| compound | symmetry | system | experiment | theory | result |
|---|---|---|---|---|---|
| C4 Hf3 Mo1 | Pm-3m | - | - | MACE-MPA-0 (machine-learned potential) | minimum optical phonon frequency ω$_{min}$ at the Γ point (imaginary modes negative) 137.1 cm-1 |
| zinc-blende indium monoarsenide | - | +1.5% uniaxial strain along [111], other dimensions held | - | GFN1-xTB (tight binding) | minimum optical phonon frequency ω$_{min}$ at the Γ point (imaginary modes negative) 221.1 cm-1 |
| AuScCl4 | C2/m | at 3 GPa | - | PET-MAD-S 1.6+D3(BJ) (machine-learned potential) | minimum optical phonon frequency ω$_{min}$ at the Γ point (imaginary modes negative) -70.20 cm-1 |
| WTe2 | - | sheet | - | DFT (r2SCAN) | minimum optical phonon frequency ω$_{min}$ at the Γ point (imaginary modes negative) 121.9 cm-1 |
| 4H-zinc monosulfide | - | -0.8% biaxial strain in the (0001) plane | unstrained ZnS (phase not stated): electronic permittivity 5.13 (single crystal, square of refractive index extrapolated to long wavelength, prism refraction), refractive index 2.356 (298 K); unstrained ZnS (wurtzite, P63mc): size of the birefringence 0.02 | DFT (PBE) | minimum optical phonon frequency ω$_{min}$ at the Γ point (imaginary modes negative) 55.62 cm-1; mean clamped-ion dielectric constant 5.956; n$_{∞}$ (orientational average) 2.441; n$_{e}$ − n$_{o}$ 0.025 |
| C1 N1 Nb1 Zr1 | P4/mmm | -0.5% uniaxial strain along [001] | - | vdW-DF-cx | minimum optical phonon frequency ω$_{min}$ at the Γ point (imaginary modes negative) 205.1 cm-1 |
| hexagonal cadmium(II) selenide | - | - | - | PBE+D3 | minimum optical phonon frequency ω$_{min}$ at the Γ point (imaginary modes negative) 23.10 cm-1 |
| As2 Sc1 V1 | R-3m | - | - | PET-OMat-S (machine-learned potential) | minimum optical phonon frequency ω$_{min}$ at the Γ point (imaginary modes negative) 162.6 cm-1 |
| N3 Nb1 Ti2 | C2/m | - | - | MACE-MPA-0 (machine-learned potential) | minimum optical phonon frequency ω$_{min}$ at the Γ point (imaginary modes negative) 111.8 cm-1 |
| Li2Be2CS | P4mm | - | - | PBE+D3(BJ) | minimum optical phonon frequency ω$_{min}$ at the Γ point (imaginary modes negative) 205.4 cm-1 |
| ordered Hg$_{0.5}$Zn$_{0.5}$Se | P3m1 | - | - | DFT (PBE) | minimum optical phonon frequency ω$_{min}$ at the Γ point (imaginary modes negative) 31.45 cm-1 |
| Pb3MgO4 | P4/mmm | - | - | DFT (PBEsol) | minimum optical phonon frequency ω$_{min}$ at the Γ point (imaginary modes negative) -358.8 cm-1 |
| Ca1 Ni2 P2 | I4/mmm | - | - | PET-MAD-S 1.6 (machine-learned potential) | minimum optical phonon frequency ω$_{min}$ at the Γ point (imaginary modes negative) 122.3 cm-1 |
| Bi1 Sb1 Se3 | - | ultrathin sheet, -2% biaxial strain in its plane | - | DFT (LDA) | minimum optical phonon frequency ω$_{min}$ at the Γ point (imaginary modes negative) 50.04 cm-1 |
| Al3 Tl3 Zr2 | P-4m2 | - | - | PET-OMAD-S (machine-learned potential) | minimum optical phonon frequency ω$_{min}$ at the Γ point (imaginary modes negative) 61.52 cm-1 |
| hcp Hf | P63/mmc | - | - | DFT (PBE) | minimum optical phonon frequency ω$_{min}$ at the Γ point (imaginary modes negative) 83.16 cm-1 |
| wurtzite zinc monoselenide | P6$_{3}$mc | -1.2% biaxial strain in the (10-10) plane | - | DFT (PBE) | minimum optical phonon frequency ω$_{min}$ at the Γ point (imaginary modes negative) 48.91 cm-1 |
| ordered CdS$_{0.5}$Se$_{0.5}$ | P-4m2 | - | - | PBEsol+D3 | minimum optical phonon frequency ω$_{min}$ at the Γ point (imaginary modes negative) 41.27 cm-1 |
| trigonal Te | P3121 | +1% uniaxial strain along [11-20] | - | PBE+D3 | minimum optical phonon frequency ω$_{min}$ at the Γ point (imaginary modes negative) 78.59 cm-1 |
| cubic Ag2O | Pn-3m | +2.4% shear strain between [001] and [110] | - | MACE-MPA-0+D3(BJ) (machine-learned potential) | minimum optical phonon frequency ω$_{min}$ at the Γ point (imaginary modes negative) 26.91 cm-1 |
| α-titanium | - | +2.4% biaxial strain in the (0001) plane | - | PW91 | minimum optical phonon frequency ω$_{min}$ at the Γ point (imaginary modes negative) 135.7 cm-1 |
| Ag3 Zn1 | Pm-3m | on the lattice of Pt3Zn | - | DFT (PBEsol) | minimum optical phonon frequency ω$_{min}$ at the Γ point (imaginary modes negative) 132.0 cm-1 |
| C15 ZrMn2 | Fd-3m | - | - | SevenNet-0 (machine-learned potential) | minimum optical phonon frequency ω$_{min}$ at the Γ point (imaginary modes negative) 97.35 cm-1 |
| H1 O3 Ta1 | R-3 | - | - | DFT (PBEsol) | minimum optical phonon frequency ω$_{min}$ at the Γ point (imaginary modes negative) -1423 cm-1 |